Calculated properties

| compound | symmetry | system | theory | remark | result |
|---|---|---|---|---|---|
| aqueous [Co(C₁₀H₁₂N₂O₈)]⁻ ion | - | octahedral, singlet, ligand bound by 2 amine N and 4 carboxyl O; ligand, in any protonation state: ethylenediaminetetraacetate | ωB97M-V/SMD//B3LYP-D4 with no outer waters | - | lowest Wiberg bond order from Co to the ligand's carboxyl O 0.33; highest Wiberg bond order from Co to the ligand's carboxyl O 0.36; Wiberg bond order from Co to the ligand's amine N 0.41 |
| a shorted capacitor of polar (Pca21) Hf0.5Zr0.5O2 (111) between Ru(0001) electrodes | - | 6 cation planes thick, ordered alloy, hcp Ru strained to fit the film, abrupt single-domain model, polarization counted from cubic fluorite, with Sr in place of all the outermost cations and 1 O removed for each outermost cation at its top interface, polarized away from the top interface, polarity named as it started, planes counted from the interface that the polarization points away from | r2SCAN+rVV10 | not checked against measurements; the film didn't stay uniform, so its phase and any polarization are only the starting ones | density of states at the Fermi level in cation plane 1 0.035 per eV per cation; density of states at the Fermi level in cation plane 2 0.0016 per eV per cation; density of states at the Fermi level in cation plane 3 7.6e-05 per eV per cation; density of states at the Fermi level in cation plane 4 0.00031 per eV per cation; density of states at the Fermi level in cation plane 5 0.0057 per eV per cation; density of states at the Fermi level in cation plane 6 0.12 per eV per cation |
| Re (rhenium) | P6₃/mmc | Sb diffusing by the vacancy mechanism, on Re's site, paired with a vacancy of Re | RPBE on r2SCAN geometries | not checked against measurements | migration barrier (along [001]) 1.97 eV; upper bound on the migration barrier (in all three dimensions) 2.01 eV; top of the highest hop in which the guest moves (above the lowest guest-vacancy pair) 0.90 eV; solute-vacancy binding energy (positive if they attract) 0.63 eV |
| HfZrO4 | Pc | Sc on Hf's site next to a vacancy of O, on the O site with 2 Hf + 2 Zr neighbours at a mean 2.19 Å, net spin 1 μB at charge 0 and 0 μB at charge -1, in a metastable form at charge 0 | DD-r2SCAN | such values missed their lab check | relaxation energy (charge 0, from the geometry of charge -1) 0.96 eV; Huang Rhys factor (charge 0, from the geometry of charge -1) 25; effective phonon energy (charge 0, along the 0/-1 configuration coordinate) 31 meV; relaxation energy (charge -1, from the geometry of charge 0) 0.92 eV; Huang Rhys factor (charge -1, from the geometry of charge 0) 24; effective phonon energy (charge -1, along the 0/-1 configuration coordinate) 31 meV |